Within PBEsol, ferroelectric LiTaO3 in R3c is found to have a static dielectric constant of 40.6. In experiments on LiTaO3 (R3c), the static permittivity is 43 (298 K).
Cd4S3Se in #6 was studied in r2SCAN, where its static dielectric constant equals 9.4.
ZrO2 in P42/nmc was studied in PBE, where its static dielectric constant equals 92.9. In experiments on it, the static permittivity is 26 (tetragonal, ceramic, 298 K, at 100 kHz).
SSeZn2 in #156 (+1.5% biaxial strain in the (0001) plane) was studied in PBE, where its static dielectric constant equals 10.3.
Al2GaN4Sc in #99 was studied in PBE (remark: doubtful), where its static dielectric constant equals 53.2.
F6PtRb2 in #164 (+2.25% shear strain between [11-20] and [1-100]) was studied in r2SCAN, where its static dielectric constant equals 5.5.
1T-Se2Sn in #164 (-3% biaxial strain in the (0001) plane) was studied in PBE+D3(BJ) (remark: doubtful), where its static dielectric constant equals 19.5. Measurements on unstrained Se2Sn (P-3m1) find a static permittivity of 23.2 (in the basal plane, infrared reflectivity).
Within PBEsol, cubic GaP is found to have a static dielectric constant of 12.7. In experiments on it, the static permittivity is 11.1 (zincblende, 300 K).
Within PBE, GeO4Si in #82 (+0.75% biaxial strain in the (001) plane) is found to have a static dielectric constant of 4.5.
anatase TiO2 in I41/amd (-3% biaxial strain in the (001) plane) was studied in PBEsol, where its static dielectric constant equals 32.2. When unstrained TiO2 (anatase, I41/amd) is measured, the static permittivity is 30.
Within PBE, Al2As2InP in #44 (remark: doubtful) is found to have a static dielectric constant of 12.8.
Within PBE, K2NiF4-type Ba2O4Zr is found to have a static dielectric constant of 40.0.